r²SCAN+rVV10 run on (001)-oriented K2CuNbSe4 surface (#70) finished: semilocal electron affinity = 2.91 eV, semilocal ionisation energy = 4.76 eV
r²SCAN+rVV10 run on γ-GeTe (Pnma), (100) surface finished: semilocal electron affinity = 4.13 eV, semilocal ionisation energy = 4.31 eV; vs observed: GeTe (R3m): electron affinity 4.2 eV (2e+20 carriers per cm³, from Al-Al2O3-GeTe junction, tunnelling)
r²SCAN+rVV10 run on CaBi2Ta2O9 (Cmc21), (100) surface finished: semilocal electron affinity = 4.42 eV, semilocal ionisation energy = 7.83 eV
r²SCAN+rVV10 run on RbGe3As3 (Pnma), (001) surface finished: semilocal electron affinity = 1.74 eV, semilocal ionisation energy = 2.70 eV
r²SCAN+rVV10 run on VAsO4 (Pbcn), (010) surface (remark: a learned potential puts a cut that couldn't be used 0.06 J/m² lower; the crystal distorts in a learned potential) finished: semilocal electron affinity = 5.77 eV, semilocal ionisation energy = 8.60 eV
r²SCAN run on (010)-oriented BaSr3Zr4O12 surface (#6) (remark: from the mean of two faces 1.8 eV apart) finished: semilocal electron affinity = 0.83 eV, semilocal ionisation energy = 4.96 eV
r²SCAN run on (001)-oriented monoclinic double perovskite Sr2ScNbO6 surface (remark: from the mean of two faces 1.9 eV apart; about 1.5 eV more on a face of like energy) finished: semilocal electron affinity = 1.65 eV, semilocal ionisation energy = 5.24 eV
r²SCAN+rVV10 run on (010)-oriented alumina surface (#9) finished: semilocal electron affinity = 4.38 eV, semilocal ionisation energy = 8.96 eV; vs observed: Al2O3 (phase not stated): electron affinity 1.35 eV
r²SCAN+rVV10 run on (110)-oriented Tl2CdGeTe4 surface (#121) (remark: about 1.2 eV more on a face of like energy) finished: semilocal electron affinity = 3.82 eV, semilocal ionisation energy = 3.96 eV
r²SCAN+rVV10 run on (001)-oriented thorium oxyselenide surface (#129) finished: semilocal electron affinity = 5.04 eV, semilocal ionisation energy = 6.18 eV
r²SCAN+rVV10 run on orthorhombic BeSiN2 (Pna21), (010) surface finished: semilocal electron affinity = 1.32 eV, semilocal ionisation energy = 7.07 eV
r²SCAN run on (0001)-oriented palmierite-type barium phosphate surface finished: semilocal electron affinity = -1.46 eV, semilocal ionisation energy = 4.48 eV
r²SCAN run on (100)-oriented hafnium germanate surface (#141) finished: semilocal electron affinity = 3.16 eV, semilocal ionisation energy = 8.25 eV
r²SCAN+rVV10 run on (100)-oriented Sb2Te2S surface (#62) finished: semilocal electron affinity = 4.32 eV, semilocal ionisation energy = 4.76 eV
r²SCAN run on diopside (CaMgSi2O6) (C2/c), (110) surface (remark: about 0.9 eV more on a face of like energy) finished: semilocal electron affinity = 1.78 eV, semilocal ionisation energy = 7.74 eV
r²SCAN+rVV10 run on minium (red lead), (110)-oriented surface finished: semilocal electron affinity = 3.52 eV, semilocal ionisation energy = 5.02 eV
r²SCAN run on (211)-oriented pyrochlore cadmium pyroantimonate surface finished: semilocal electron affinity = 5.82 eV, semilocal ionisation energy = 7.13 eV
r²SCAN run on Cu2In2TeS3 (C2), (110) surface (remark: from the mean of two faces 0.5 eV apart) finished: semilocal electron affinity = 4.70 eV, semilocal ionisation energy = 5.09 eV
r²SCAN+rVV10 run on LaTaO4 (P2/c), (010) surface finished: semilocal electron affinity = 2.77 eV, semilocal ionisation energy = 7.19 eV
r²SCAN+rVV10 run on (010)-oriented dithallium tritelluride surface (#9) (remark: a learned potential puts a cut that couldn't be used 0.07 J/m² lower) finished: semilocal electron affinity = 4.05 eV, semilocal ionisation energy = 4.56 eV
r²SCAN run on Ba2ZnTeO6 (Fm-3m), (111) surface finished: semilocal electron affinity = 3.32 eV, semilocal ionisation energy = 5.01 eV
r²SCAN+rVV10 run on (010)-oriented RbErHgTe3 surface (#63) (remark: 4f levels left out) finished: semilocal electron affinity = 1.81 eV, semilocal ionisation energy = 3.01 eV
r²SCAN+rVV10 run on (110)-oriented KAlTe2 surface (#140) (remark: about 2.3 eV more on a face of like energy) finished: semilocal electron affinity = 1.18 eV, semilocal ionisation energy = 3.27 eV
r²SCAN+rVV10 run on (100)-oriented chromium arsenate surface (#62) (remark: about 1.4 eV more on a face of like energy; a learned potential puts a cut that couldn't be used 0.24 J/m² lower) finished: semilocal electron affinity = 3.47 eV, semilocal ionisation energy = 5.91 eV
r²SCAN+rVV10 run on (010)-oriented indium niobate surface (#13) finished: semilocal electron affinity = 3.46 eV, semilocal ionisation energy = 7.26 eV
r²SCAN+rVV10 run on (0001)-oriented Nb3SeI3Cl4 surface (#156) finished: semilocal electron affinity = 4.61 eV, semilocal ionisation energy = 5.60 eV
r²SCAN+rVV10 run on (101)-oriented KBaPSe4 surface (#62) finished: semilocal electron affinity = 3.28 eV, semilocal ionisation energy = 4.72 eV
r²SCAN+rVV10 run on (110)-oriented Ga2TeS2 surface (#109) finished: semilocal electron affinity = 3.37 eV, semilocal ionisation energy = 5.76 eV
r²SCAN+rVV10 run on La3GaO6 (Cmc21), (110) surface finished: semilocal electron affinity = 0.71 eV, semilocal ionisation energy = 5.12 eV
r²SCAN run on petedunnite (CaZnSi2O6) (C2/c), (110) surface (remark: about 0.6 eV more on a face of like energy) finished: semilocal electron affinity = 2.70 eV, semilocal ionisation energy = 7.68 eV
r²SCAN+rVV10 run on ZnTaO4 (P-1), (010) surface finished: semilocal electron affinity = 3.58 eV, semilocal ionisation energy = 6.73 eV
r²SCAN run on (01-12)-oriented GdScO2 surface (#166) finished: semilocal electron affinity = 2.52 eV, semilocal ionisation energy = 3.02 eV